Simulation summary

- clean (0001) facet of Ru, (cyclopentadienyl)trimethoxohafnium adsorbed on a full inhibitor layer of butanethiol (bound by BuSH → C4H9S* + ½ H2; 5.7 per nm²), less one molecule per cell,, 1.57 nm² surface unit cell, gas-phase pressure of 10 Pa: transition-state theory on r2SCAN+rVV10 (remark: not checked against measurements; with estimated vibrations) log10 of the equilibrium site occupancy (fraction of sites) by the intact molecule at 250 °C, neglecting reactions -8.3
- hexagonal Hf5Ge3 (P63/mcm), r2SCAN lattice parameters and atomic positions: DFT-PBEsol ballistic-limit conductance per cross-sectional area, current crossing the (0001) plane 0.392 ×10¹⁵ S/m², ballistic-limit conductance per cross-sectional area, current crossing the (10-10) plane 0.257 ×10¹⁵ S/m², ballistic-limit conductance per cross-sectional area, current crossing the (11-20) plane 0.255 ×10¹⁵ S/m², ballistic-limit conductance per cross-sectional area, current crossing the (10-11) plane 0.365 ×10¹⁵ S/m²
- α-cristobalite SiO2(101) with single silanols (one OH per surface Si) at 4.9 per nm², reaction O-Hf(NEt2)3* → O-Hf(NEt2)(NEtCHMe)* + HNEt2 (hydrogen transfer between ligands; following O-H* + Hf(NEt2)4 → O-Hf(NEt2)3* + HNEt2; the grafted Hf is bonded to one O and one OH of the surface), A = 1.63 nm² per surface cell: r2SCAN+rVV10 R(H-N) in the transition-state geometry, new bond 1.34 Å, R(Hf-C) in the transition-state geometry, new bond 2.37 Å, TS bond length of the C–H bond that is cleaved 1.46 Å, TS bond length of the Hf–N bond that is cleaved 2.24 Å, lower bound on the imaginary vibrational wavenumber of the transition state 1317 cm⁻¹
- β-silicon carbide, In replacing C: DFT-HSE06 (remark: a charge may not be stable; not checked against measurements) ε(4+/3+) − E_v 0.12 eV, E_c − ε(4+/3+) 2.11 eV
- the reaction Al(CH3CH(CH2)CH3)2(CH3O)* → Al(CH3CH(CH2)CH3)2* + CH3O* on Al-terminated Al3Ta(110): rev-vdW-DF2 (remark: this method missed its lab check) TS energy vs. gas-phase reactant -1.53 eV
- CH2CHCHCCH2 adsorbed on Ni/Si-terminated NiSi(010) (axes b < a < c): rev-vdW-DF2 (remark: this method missed its lab check on binding energies) adsorption Gibbs free energy ΔG_ads(T, p) at T = 200 °C and p = 10 Pa, harmonic approximation -1.81 eV, adsorption Gibbs free energy ΔG_ads(T, p) at T = 300 °C and p = 10 Pa, harmonic approximation -1.49 eV, adsorption Gibbs free energy ΔG_ads(T, p) at T = 400 °C and p = 10 Pa, harmonic approximation -1.17 eV
- loss of one H atom from adsorbed SiH2Cl to the surface, forming SiHCl* and H*, on Si-terminated WSi2(112) in the tetragonal phase: harmonic transition-state theory on r2SCAN+rVV10//rev-vdW-DF2 (remark: the same calculation in rev-vdW-DF2 missed its lab check on barriers) log10 of the forward rate constant in s⁻¹ at 200 °C 6.4, log10 of the forward rate constant in s⁻¹ at 300 °C 7.3, log10 of the forward rate constant in s⁻¹ at 400 °C 8.0, log10 of the backward rate constant in site⁻¹ s⁻¹ at 300 °C and unit coverages 3.2
- aqueous conversion of [Pb(HO2)(OH)(H2O)2] (distorted seesaw, singlet, ligand bound by 1 O, protonated at O) to [Pb(HO2)(OH)(H2O)] (trigonal pyramidal, singlet, ligand bound by 1 O, protonated at O), balanced by liquid water; ligand, in any protonation state: peroxide: ωB97M-V/SMD//B3LYP-D4 with no outer waters (remark: not checked against measurements) change in standard Gibbs free energy at 25 °C -9.5 kJ/mol
- a free-standing (001) film of 4 cation layers cut from polar orthorhombic (Pca21) Hf0.5Zr0.5O2, polar axis c, Hf and Zr in alternate planes, 1×2 cell, with 1 × (O²⁻ added on the positive face and O²⁻ taken off on the negative face) per 53 Å² cell: r2SCAN+rVV10 (remark: not checked against measurements; it may have no barrier to the lower form; only metastable) (d_1,2 − d_bulk)/d_bulk for cation planes numbered from the +P face -1.7 %, (d_2,3 − d_bulk)/d_bulk for cation planes numbered from the +P face 1.7 %, (d_3,4 − d_bulk)/d_bulk for cation planes numbered from the +P face -2.7 %
- second transition state of H2SO4-aided water attack on the silicon nitride model cluster Si(NH2)3-NH2 in aqueous solution (Si–N cleavage pathway), 3 further explicit waters, etchant at 1 mol/L, its parts already together, associative path; at this point: H transfer: ωB97M-V/SMD//B3LYP-D4 Wiberg bond order between the central Si and the leaving N 0.42, intrinsic atomic orbital (IAO) charge on the Si center 1.74 e, partial charge on the leaving nitrogen from intrinsic atomic orbital analysis -0.77 e
- free-standing HfO2 slab (parent phase: polar orthorhombic Pca21, orientation: (001), cation layers: 3), polar axis [001], positive face: F⁻ added, negative face: O → F, 1 each per 26 Å²: r2SCAN+rVV10 (remark: not checked against measurements) ECN of cation layer 1 from the P+ surface 5.5, ECN of cation layer 2 from the P+ surface 6.9, ECN of cation layer 3 from the P+ surface 5.7
- gas-phase bond cleavage of the FeH cation yielding Fe + H⁺: ωB97M-V//ωB97X-D3(BJ) (remark: not checked against measurements) ΔE of dissociation at 0 K 7.89 eV